First-principles data

With r2SCAN + Landauer transport, we obtain for C at an interstitial position in the asymmetric Σ33 interface between (-2 -13 5)- and (-3 -3 2)-faced bcc Mo grains, 33.6° misorientation (MLFF-screened site, rank 8 out of 76 counting from the most stable, areal solute concentration 0.72 atoms/nm²) (remark: this method missed its lab check on pure metals' clean boundaries) an additional specific resistance due to the solute of 0 fΩ m², a specific resistance of 0.839 fΩ m², a 1 − T̄ for electrons incident from the (-2 -13 5) grain (T̄ = mean transmission probability) of 50.8 %, a 1 − T̄ for electrons incident from the (-3 -3 2) grain (T̄ = mean transmission probability) of 50.1 % and a Landauer–Büttiker conductance per unit area of 0.6016 ×10¹⁵ S/m².
With PBEsol + Landauer transport, we obtain for C_i at the asymmetric 86° GB (8 -9 1 5)/(4 -3 -1 -15), hcp Ru (MLFF-screened site, rank 71 out of 84 counting from the most stable, areal solute concentration 0.97 atoms/nm²) (remark: the same calculation in r2SCAN missed its lab check on pure metals' clean boundaries) an additional specific resistance due to the solute of 0.031 fΩ m², a specific resistance of 0.847 fΩ m², a 1 − T̄ for electrons incident from the (8 -9 1 5) grain (T̄ = mean transmission probability) of 55.1 %, a 1 − T̄ for electrons incident from the (4 -3 -1 -15) grain (T̄ = mean transmission probability) of 60.9 % and a Landauer–Büttiker conductance per unit area of 0.6851 ×10¹⁵ S/m².
With r2SCAN + Landauer transport, we obtain for asymmetric CSL boundary of fcc Cu with an N interstitial, Σ75, 52.2°, (3 -4 0)/(2 -11 10) (MLFF-screened site, rank 47 out of 90 counting from the most stable, areal solute concentration 1.04 atoms/nm²) (remark: this method missed its lab check on pure metals' clean boundaries; may depend on the cell's size) an additional specific resistance due to the solute of 0.12 fΩ m², a specific resistance of 0.316 fΩ m², a mean electron reflectance of 26.9 % and a Landauer–Büttiker conductance per unit area of 0.8532 ×10¹⁵ S/m².